First-principles data

Ti at the Σ9 (114)[1-10] symmetric tilt grain boundary in bcc Mo (one solute atom per 0.84 nm²) was studied in DFT-r2SCAN (remark: not checked against measurements), where its surface segregation energy from a substitutional site in bulk Mo, solute at its most stable site on either fracture surface (negative if bound) equals -0.14 eV. Within DFT-r2SCAN, F at the Mo(001)/TiN(001) coincidence interface (one solute atom per 0.79 nm², matched at 8:9 surface cells, rotated by 45°, TiN strained by -0.7% and -0.7%) (remark: not checked against measurements; an idealized interface, with no sites tried inside the TiN) is found to have an E_seg^FS, solute from a bulk substitutional site in Mo to the TiN fracture surface (negative = binding) of -5.69 eV. Within DFT-r2SCAN, Cl at the Mo(110)/TaN(0001) coincidence interface with Ta-terminated WC-type TaN (one solute atom per 1.05 nm², matched at 15:14 surface cells, rotated by 0.4°, TaN strained by 1.4% and -0.7%) (remark: not checked against measurements; an idealized interface, with no sites tried inside the TaN; the host has moments that may be an artifact) is found to have an E_seg^FS, solute from a bulk substitutional site in Mo to the TaN fracture surface (negative = binding) of -7.09 eV.